Computed values

crystal	space group	case	functional	result
NbNiAs	P-62m	-	DFT (LDA)	lowest optical phonon at the zone centre (negative if imaginary) 120.8 cm⁻¹
gallium aluminum phosphide (Ga2AlP3)	Cm	-1% (010) biaxial strain	DFT-PBEsol	calculated smallest direct gap 1.356 eV